Computed values

[HSEsol] tetragonal perovskite BaTiO₃, biaxially strained by +2.4% in the (100) plane: theoretical smallest valence-to-conduction band gap at the same k-point = 3.719 eV [measured: unstrained BaTiO3 (tetragonal, P4mm): smallest direct gap 3.05 eV (single crystal, 298 K, from k^2 extrapolation, optical absorption edge)]
[DFT (PBEsol)] ZnCdCu4Si2Se8 (Pm): cell volume per atom = 21.4 Å³/atom
[DFT (PBE)] ferroelectric orthorhombic HfO₂, under uniaxial strain of +1% in the [100] direction, other dimensions fixed: avg. NN distance rNN = 2.068 Å, min. Hf–1NN distance = 2.040 Å, longest Hf–neighbour distance in the first coordination sphere = 2.304 Å
[HSE06@PBE] LuBiAl₂O₆ (R3, rhombohedral), biaxially strained by +1.2% in the (0001) plane: theoretical smallest valence-to-conduction band gap at the same k-point = 4.149 eV